First-principles data

SiO2 (amorphous, dried, strained and exposed Si, free OH: 1.4/nm²), surface Si atom (bonded to 4 O, and to O of the adsorbate; 1.5 Å below the adsorbate-free surface's top heavy atom) beside intact adsorbed acetic acid, surface coverage 0.69 nm⁻² | r2SCAN+rVV10 (remark: one small patch, and a learned potential made the glass; the surface is metastable, as it has a lower form; at best metastable, as a reacted form is lower) | shortest bond length Si-O: 1.68 Å | longest bond length Si-O: 1.88 Å | bond length Si-O (to the adsorbate): 1.79 Å